Task: estimate the CCSD(T)//ωB97X-D3(BJ) result for the gas-phase dissociation InH2(NHtBu) → InH2 + NHtBu (remark: not checked against measurements).
Answer: BDE at 0 K 3.12 eV

Q: What does HSE06 give for a Ti<sub>Hf</sub>-V<sub>O</sub> pair in monoclinic HfO<sub>2</sub> (space group P2<sub>1</sub>/c, monoclinic) (q = +1, S = 1/2, 3-fold coordinated O site with a mean Hf–O distance of 2.08 Å, approximate C1 symmetry)?
A: The summed spin population Σρ(Hf) is 0.03 electrons, the summed spin population Σρ(O) is 0.09 electrons and the summed spin population Σρ(Ti) is 0.88 electrons.

Q: What does HSE06 give for Zn and Ta co-doped wurtzite AlN (4.17% and 2.08% of cation sites, respectively) (single-domain, fully relaxed Al<sub>45</sub>Zn<sub>2</sub>TaN<sub>48</sub> supercell, one special quasi-random structure) (remark: not checked against measurements)?
A: The piezoelectric tensor component e<sub>33</sub> is 1.58 C/m², the piezoelectric tensor component e<sub>31</sub> is -0.59 C/m², the piezoelectric tensor component e<sub>15</sub> is -0.32 C/m² and the piezoelectric modulus e<sub>31</sub>,f of a laterally clamped film is -1.09 C/m².

Q: What does r2SCAN+rVV10//rev-vdW-DF2 give for the bond scission of adsorbed HN(CH<sub>3</sub>)<sub>2</sub> that gives CH<sub>3</sub>NHCH<sub>2</sub>* and H* on rhodium (111) (remark: not checked against measurements; the slab's lower magnetic state isn't used)?
A: The reaction energy at infinite separation of the adsorbed species is -0.22 eV.

Task: estimate the ωB97M-V/C-PCM//B3LYP-D4 result for HF<sub>2</sub>⁻-induced splitting of Si(OH)<sub>2</sub>F-OSi(OH)<sub>3</sub> (SiO<sub>2</sub> model cluster) at its Si–O bond under aqueous conditions (3 additional explicit water molecules, 1 M etchant, associative mechanism) (remark: this method missed its lab check; in ωB97M-V/SMD it lies below a neighboring minimum, so is no barrier from that side).
Answer: Gibbs free energy change from the isolated reactants to the second transition state (hydrogen transfer) at 25 °C 18.0 kJ mol⁻¹

Task: estimate the HSE06 ΔSCF result for a Zn atom (bonded to 4 O at 1.97 to 2.06 Å; 2.5 Å from the defect's centre; 2.1 Å into the amorphous InGaZnO4 from the interface) at interstitial H (charge +1; 0.1 Å into the amorphous InGaZnO4 from the interface) in a stack of SiO<sub>2</sub> on InGaZnO<sub>4</sub> (both amorphous, model 2) (remark: atoms' shifts narrowly missed their lab check; one small model of the interface).
Answer: ΔBE (Zn 2p, same atom, with defect minus without) 0.95 eV

Q: What does LAK on r2SCAN geometries give for a Ga atom (bonded to 5 O; 3.85 Å from the defect) at an O vacancy holding one H (charge +1; as H on metal; the missing O was bonded to 1 In and 2 Ga; nearest metals Ga at 1.9 Å, Ga at 2.0 Å, In at 2.3 Å, In at 3.3 Å and Ga at 3.5 Å) in indium gallium oxide (amorphous, 1 In per 2 Ga) (remark: such values missed their lab check; a learned potential made the glass)?
A: The C_Q (e²qQ/h) of ⁷¹Ga is 12.1 MHz.

Task: estimate the harmonic transition-state theory on rev-vdW-DF2 result for dissociation of adsorbed SiCl<sub>2</sub>I into SiCl<sub>2</sub>* and I* on Si-terminated Mo<sub>3</sub>Si(110) (remark: this method missed its lab check on barriers).
Answer: log10 of the forward rate coefficient in s⁻¹ at 200 °C 11.7, log10 of the forward rate coefficient in s⁻¹ at 300 °C 11.9, log10 of the forward rate coefficient in s⁻¹ at 400 °C 12.0 and log₁₀(k_−1/s⁻¹), reverse step, per site with θ = 1 for each reacting adsorbate, T = 300 °C 11.8

Q: What does r2SCAN+rVV10 give for H2 adsorbed on a full inhibitor layer of 3-hexyne (bound by hexyne + H* → C6H11*; 2.8 per nm²) on Cu<sub>2</sub>O(100) model of the Cu native oxide, with 5.6 bridging OH sites per nm² (1.43 nm² of surface per supercell)?
A: The Δμ per cell on adsorption (positive for positive end outward) is -0.01 e Å, the ΔE<sub>ZPE</sub> of adsorption is 0.06 eV and the ΔS<sub>ads</sub>^harm at 250 °C, 1 bar is -74 J/(mol K).

Q: What does CCSD(T)//ωB97X-D3(BJ) give for gaseous WMe3 (name: trimethyltungsten) (remark: not checked against measurements)?
A: The vertical IE is 7.22 eV, the vertical electron affinity is 0.36 eV, the adiabatic EA is 0.43 eV and the anion vertical detachment energy is 0.40 eV.

Task: estimate the ωB97M-V//PBE0-D3(BJ) result for the gas-phase reaction SnCp2 → SnCp + Cp (remark: not checked against measurements).
Answer: bond strength as the dissociation enthalpy at T = 298 K 268.3 kJ mol⁻¹, ΔG (298 K, 1 bar) 207 kJ mol⁻¹, ΔG (500 K, 1 bar) 165 kJ mol⁻¹ and ΔG (700 K, 1 bar) 122 kJ mol⁻¹

Task: estimate the CCSD(T)//ωB97X-D3(BJ) result for electron-impact dissociative attachment of CF<sub>3</sub>CH<sub>2</sub>CF<sub>3</sub> gas forming CF<sub>3</sub>CHCF<sub>3</sub> and H⁻ (parent molecule: 1,1,1,3,3,3-hexafluoropropane) (remark: not checked against measurements).
Answer: 0 K thermochemical limit for the reaction 3.79 eV